DFT results

scheelite-type sodium cerium molybdate (space group I-4) was studied in derived from Berry phases for the Born charges (r2SCAN+U), where its largest principal value of Z*(Mo) equals 5.73 e.